DFT results

| compound | space group | case | theory | remark | result |
|---|---|---|---|---|---|
| 10H-SZn | - | -2.4% uniaxial strain along [0001] | Stillinger-Weber (force field) | - | E(ε) − E(0) 2.489 meV per atom; uniaxial normal stress (compression negative) -1.878 GPa |
| CuAlTe2 | - | sheet, +6% uniaxial strain in its plane, at right angles to a shortest lattice vector | GGA-PBEsol | - | valence band maximum below the vacuum level 4.51 eV |
| Hg₂O₄V | Fd3̄m, no. 227 | - | PBE+U | - | unit-cell parameter a 9.428 Å |
| GeNi₄Si₃Ti₄ | Pm, no. 6 | - | GGA-PBE | doubtful: it includes the strain energy of another functional's geometry | formation enthalpy -0.79 eV/atom |
| B₂NP | P6̄m2, no. 187 | - | rev-vdW-DF2 | - | second-order elastic constant C33 34.50 GPa; second-order elastic constant C44 10.58 GPa |
| Ba₃O₉Ti₂Zr | Amm2, no. 38 | - | GGA-PBE | - | average volume per atom 13.8 Å^3/atom |
| BInNSb | Cm, no. 8 | at 1 GPa | PBE+D3(BJ) | - | density of states N(E) averaged over approximately EF ± 0.2 eV 0.325 states/eV per atom; average band velocity magnitude at EF 6.850 10⁵ m/s |
| O₁₂Ta₅ | C2, no. 5 | - | CHGNet 0.3.0 (machine-learned potential) | doubtful: it relaxed to a cell whose proportions differ from the given one's by over 8% | Hill shear modulus 18.69 GPa; Young's modulus (Voigt–Reuss–Hill average) 47.54 GPa; Voigt-Reuss-Hill Poisson ratio ν_VRH 0.272; longitudinal acoustic velocity (polycrystalline average) 3.021 km s⁻¹; polycrystalline transverse sound velocity 1.691 km s⁻¹; θD^el 220.6 K |
| O₂PdZn | Pmna, no. 53 | - | GGA-PBEsol | doubtful: it includes the strain energy of another functional's geometry | formation enthalpy -0.91 eV/atom |
| N₂VZr | P3̄m1, no. 164 | -1.5% biaxial strain in the (0001) plane | GGA-PBEsol | - | average volume per atom 10.1 Å^3/atom |
| AuCs₃Te | P6₃/mmc, no. 194 | - | PET-OMAD-S (machine-learned potential) | without LO-TO splitting | highest optical phonon frequency at Γ 122 1/cm |
| Al₂CS | R3m, no. 160 | - | GGA-PBE | - | second-order elastic constant C13 30.37 GPa; second-order elastic constant C33 140.3 GPa; second-order elastic constant C44 42.30 GPa |